Calculated properties

BaCuCrTe3 [Cmcm, No. 63] | r²SCAN+rVV10 | average Bader volume per Ba atom: 27.1 Å³ | average Bader volume per Cu atom: 14.8 Å³ | average Bader volume per Cr atom: 13.1 Å³ | average Bader volume per Te atom: 36.3 Å³
C20H17ClN2O4 [P1, No. 1] | r²SCAN+rVV10 | C24: 2.9 GPa | C25: -0.4 GPa | C26: 3.2 GPa | C34: 2.4 GPa | C35: -1.1 GPa | C36: 4.0 GPa
LaInAl3 [Imma, No. 74] | r2SCAN | nearest-neighbour spacing d(Al–Al): 2.66 Å | shortest In–Al distance: 2.88 Å | shortest La–Al distance: 3.26 Å
Y2MgPt3Si4 [P-4m2] | r2SCAN | C11: 208 GPa | C12: 79.0 GPa | C13: 122 GPa | C33: 207 GPa | C44: 67.7 GPa | C66: 54.5 GPa
CaPdF5 [C2/c, No. 15] | r2SCAN | D_calc: 3.72 g/cm3
Ti5Nb2Mo5 [C2/m, No. 12] | r2SCAN | zz component of the Nb electric-field-gradient tensor in its principal axis system: 2.91 ×10²¹ V/m² | asymmetry parameter η of the Nb EFG tensor: 0.34 | magnitude of the Nb quadrupole coupling constant: 22.5 MHz | highest nuclear quadrupole resonance frequency of niobium: 3.72 MHz
Li6CrI8 [I4/mmm, No. 139] | r²SCAN+U+rVV10 | ΔE_f: -1.2 eV/atom
Sr2Rh3Ge [R-3m, No. 166] | r2SCAN | atomic volume: 19 Å3/atom
AgInSn [Cm, No. 8] | r2SCAN | N(E_F): 0.29 per eV per atom
ordered SrZn2Ge1.5Si0.5 [P-4m2, No. 115] | r2SCAN | zz component of the Sr electric-field-gradient tensor in its principal axis system: 2.07 ×10²¹ V/m² | asymmetry parameter η of the Sr EFG tensor: 0.13 | magnitude of the Sr quadrupole coupling constant: 15.3 MHz | highest nuclear quadrupole resonance frequency of strontium: 2.54 MHz | zz component of the Si electric-field-gradient tensor in its principal axis system: -4.94 ×10²¹ V/m² | asymmetry parameter η of the Si EFG tensor: 0.00
Nb12IrSn3 [Pmmm, No. 47] | r2SCAN (remark: metallic, and in good metals electrons carry most of the heat) | K/μ: 2.46 | longitudinal sound velocity: 5.47 km s⁻¹ | transverse wave speed c_T: 2.81 km s⁻¹ | mean sound velocity v_m: 3.15 km s⁻¹ | Debye temperature T_D: 356 K | glass limit of κ_lat: 0.89 W/(m K)
Ti6VS12 [C2/m, No. 12] | r2SCAN | magnetic moment per atom: 0.0 μ_B/atom
C40H32N2O2 [C2] | r²SCAN+rVV10 | zz component of the O electric-field-gradient tensor in its principal axis system: 14.5 ×10²¹ V/m² | asymmetry parameter η of the O EFG tensor: 0.60 | magnitude of the O quadrupole coupling constant: 8.96 MHz | highest nuclear quadrupole resonance frequency of oxygen: 2.53 MHz | zz component of the N electric-field-gradient tensor in its principal axis system: -7.68 ×10²¹ V/m² | asymmetry parameter η of the N EFG tensor: 0.06
Sc3ZnN [Imma, No. 74] | r2SCAN | imaginary part of the dielectric constant due to interband transitions at 0.5 eV: 25 | imaginary part of the dielectric constant due to interband transitions at 0.75 eV: 20 | imaginary part of the dielectric constant due to interband transitions at 1 eV: 21 | imaginary part of the dielectric constant due to interband transitions at 1.25 eV: 20 | imaginary part of the dielectric constant due to interband transitions at 1.5 eV: 20 | imaginary part of the dielectric constant due to interband transitions at 2 eV: 16
PuCuPF [P4/nmm, No. 129] | r2SCAN | atomic volume: 16 Å3/atom
Ti2CuZn6 [Cmmm, No. 65] | r2SCAN | shear modulus μ: 54.0 GPa | tensile modulus: 138 GPa | Poisson's ratio (μ): 0.28 | D_calc: 6.97 g/cm3 | bulk modulus under hydrostatic loading: 106 GPa | Ranganathan–Ostoja-Starzewski anisotropy index: 0.47